First-principles data

When GeH3Cl (space group Cmc21) (-2% biaxial strain in the (001) plane) is calculated with r2SCAN+D3(BJ), the volume per atom is 15.5 A^3/atom.
We ran mBEEF on Ta2Rh2In (space group No. 139) and found that its near-Fermi-level density of states (DOS, window half-width ≈ 0.2 eV) is 0.689 states/eV per atom.
We ran mBJ on KYHfTiO6 (space group No. 216) and found that its electron effective mass is 0.65 m_0.
When Mg2Pb2ZnSe5 (space group No. 44) is calculated with GGA-PBEsol, the formation energy per atom is -0.67 eV atom⁻¹.
When HfZr3VO10 (space group No. 160) is calculated with r²SCAN, the formation energy per atom is -3.46 eV atom⁻¹.
When La6CoSn2 (space group No. 189) (+0.75% biaxial strain in the (0001) plane) is calculated with HSE, the volume per atom is 31.2 A^3/atom.
We ran rVV10 on C10H12N2S4 (space group No. 2) and found that its formation energy per atom is -0.12 eV atom⁻¹.
When Al2B6N5P3 (space group No. 156) (-2% uniaxial strain along [1-100]) is calculated with r2SCAN0, the calculated smallest direct gap is 2.530 eV and the median of the optical transition energies is 9.387 eV.
We ran r²SCAN on CuAgGa2Se4 (space group No. 42) and found that its crystal density is 5.584 g/cm3 and its average nearest-neighbor distance ⟨dNN⟩ is 2.442 Å.
We ran PET-OMAD-S (machine-learned potential) on Cu2HgGeSeS2Te (space group Cm) (on the lattice of Cu2HgSiSeS2Te) and found that its Voigt–Reuss–Hill shear modulus is 20.63 GPa, its E_Hill is 56.37 GPa, its Poisson's ratio (Voigt–Reuss–Hill average) is 0.366, its longitudinal wave speed cL in a polycrystal is 3.893 km/s, its S-wave velocity of the polycrystalline material is 1.788 km/s and its Debye temperature derived from elastic moduli is 215.4 K.
We ran optB88-vdW on VSn3S5Se3 (space group No. 8) and found that its near-Fermi-level density of states (DOS, window half-width ≈ 0.4 eV) is 0.461 states/eV per atom, its spin polarisation near the Fermi level is 52.39 % and its largest local spin magnetic moment μ_spin is 1.144 μ_B.
When Sn2NbPbO6 (space group No. 99) (on the lattice of Sn2TiPbO6) is calculated with r²SCAN, the near-Fermi-level density of states (DOS, window half-width ≈ 0.2 eV) is 0.174 states/eV per atom.